[DFT (r2SCAN)] AuF₅Mg in P1̄, no. 2, at 300 K: median speed (heat carriers along the best direction) = 2.1 km/s, median lifetime (heat carriers along the best direction) = 6.9 ps
[r2SCAN+U] MnGaAlO4 in Cmcm, at 600 K: median speed (heat carriers along the worst direction) = 2.5 km/s, median lifetime (heat carriers along the worst direction) = 5.3 ps
[r2SCAN+rVV10] S₃V in P2₁/m, no. 11, at 600 K: median speed (heat carriers along the worst direction) = 1.8 km/s, median lifetime (heat carriers along the worst direction) = 21 ps
[r2SCAN+U] SrCo4O8 in C2/m, at 600 K: median speed (heat carriers along the worst direction) = 3.2 km/s, median lifetime (heat carriers along the worst direction) = 12 ps
[DFT (r2SCAN)] CoMn₂S₈Ti₂ in C2/m, no. 12, at 600 K: median speed (heat carriers along the worst direction) = 2.1 km/s, median lifetime (heat carriers along the worst direction) = 3.2 ps
[r2SCAN+rVV10] CaSn2Te3 in Immm, at 300 K: median speed (heat carriers along the worst direction) = 1.3 km/s, median lifetime (heat carriers along the worst direction) = 4.5 ps
[DFT (r2SCAN)] BaB2S6 in Cmce, at 300 K: median speed (heat carriers along the worst direction) = 1.5 km/s, median lifetime (heat carriers along the worst direction) = 22 ps
[DFT (r2SCAN)] CsGa3(SeO3)2F6 in P63mc, at 600 K: median speed (heat carriers along the best direction) = 1.6 km/s, median lifetime (heat carriers along the best direction) = 6.1 ps
[r2SCAN+rVV10] AlBa₂LaTe₅ in Cmc2₁, no. 36, at 300 K: median speed (heat carriers along the best direction) = 1.2 km/s, median lifetime (heat carriers along the best direction) = 9.6 ps
[r2SCAN+rVV10] GeS in P2₁/m, no. 11, at 300 K: median speed (heat carriers along the best direction) = 2.0 km/s, median lifetime (heat carriers along the best direction) = 6.4 ps
[r2SCAN+rVV10] GaTeCl in Pnnm, at 300 K: median speed (heat carriers along the worst direction) = 1.1 km/s, median lifetime (heat carriers along the worst direction) = 48 ps
[r2SCAN+rVV10] CrPS₂Se₂ in C2/m, no. 12, at 300 K: median speed (heat carriers along the best direction) = 2.6 km/s, median lifetime (heat carriers along the best direction) = 33 ps